crystal & system & theory & remark & result \\
\hline
(10-10)-oriented AlN with one Al–OH bond per surface Al and one N–H bond per surface N & etch step *Al + *OH + HBr(g) → *Al-Br + H2O(g) (HBr turning OH into H2O), in-plane cell area of 0.93 nm² & r2SCAN+rVV10 & the saddle covers only a later part of the step; the surface is metastable, as it has a lower form & Al-Br distance at the transition state (a bond that the reaction forms) 2.53 Å; O-H distance at the transition state (a bond that the reaction forms) 0.97 Å; scissile Br–H bond length in the transition structure 2.31 Å; scissile O–Al bond length in the transition structure 2.58 Å \\
gaseous CaI & name: calcium monoiodide & ωB97M-V//ωB97X-D3(BJ) & not checked against measurements; probably a little low, as the bonds to iodine come out too short & E(neutral) − E(anion) with both at the neutral equilibrium geometry 1.25 eV; vertical detachment energy (VDE) of the anion 1.34 eV \\
amorphous In-Ga-Zn oxide (In:Ga:Zn = 5:1:3) & O atom (bonded to 2 In and 2 Zn; 3.04 Å from the defect) at an O vacancy (charge +2; the missing O was bonded to 3 In; nearest metals In at 2.3 Å, In at 2.6 Å, In at 2.6 Å, Zn at 2.9 Å and In at 2.9 Å) & r²SCAN & not checked against measurements; a learned potential made the glass; without the cell's charged background, about 0.2 eV higher per unit of positive charge; with the core hole its sign may differ & initial-state chemical shift of the O 1s binding energy from its mean in the defect-free film 0.00 eV; initial-state chemical shift of the O 1s XPS binding energy from the same atom's defect-free value -0.03 eV \\
gas-phase reaction AgCl(SMe2) → AgCl + Me2S & - & ωB97M-V//PBE0-D3(BJ) & not checked against measurements & bond strength as the dissociation enthalpy at T = 298 K 119.8 kJ mol⁻¹; Gibbs energy change on reaction at 298 K and 1 bar 78 kJ mol⁻¹; Gibbs energy change on reaction at 500 K and 1 bar 48 kJ mol⁻¹; Gibbs energy change on reaction at 700 K and 1 bar 19 kJ mol⁻¹ \\